formula & system & theory & remark & result \\
\hline
H transfer from CH₃OH* to hfac* to form Hhfac* and CH₃O* on the Ru(0001) surface & Hhfac: hexafluoroacetylacetone (enol), hfac: hexafluoroacetylacetonate & harmonic transition-state theory on rev-vdW-DF2 & this method missed its lab check on barriers; a lower minimum lies just before the saddle & log10 of the forward rate constant in site⁻¹ s⁻¹ at 200 °C and unit coverages 12.0; log10 of the forward rate constant in site⁻¹ s⁻¹ at 300 °C and unit coverages 11.9; log10 of the forward rate constant in site⁻¹ s⁻¹ at 400 °C and unit coverages 11.8 \\
decomposition of the ZnI adsorbate to Zn and I adatoms on molybdenum (110) & - & harmonic transition-state theory on r2SCAN+rVV10//rev-vdW-DF2 & the same calculation in rev-vdW-DF2 missed its lab check on barriers; a bond is so stretched that an adsorbate may be little more than its pieces; the path may rise further; the barrier may be far too high, as the path may not begin at the reactant's lowest pose; the path may not begin at the reactant's pose; only an estimate, as no saddle converged & log10 of the forward rate coefficient in s⁻¹ at 200 °C 2.7; log10 of the forward rate coefficient in s⁻¹ at 300 °C 4.3; log10 of the forward rate coefficient in s⁻¹ at 400 °C 5.5 \\